Compound & Space group & Theory & Result \\
\hline
CoNiSi$_4$ (cobalt nickel silicide) & P4/mmm, #123 & DFT-PBEsol & average DOS within approximately ±0.4 eV of the Fermi level 0.212 states/eV per atom; arithmetic mean of the Voigt and Reuss shear moduli 82.95 GPa; E$_{Hill}$ 216.3 GPa; highest Γ-point phonon frequency of the simulation cell 433.6 1/cm; formation energy referenced to the Fm$\bar{3}$m phases of CoSi$_2$ and NiSi$_2$ -40.29 meV/atom; isotropic Poisson ratio (VRH) 0.304 \\
Hf3TiB8 & P6/mmm & DFT-PBEsol & average DOS within approximately ±0.4 eV of the Fermi level 0.110 states/eV per atom; arithmetic mean of the Voigt and Reuss shear moduli 257.0 GPa; E$_{Hill}$ 582.2 GPa; C11 634.7 GPa; C12 65.17 GPa; C13 128.6 GPa \\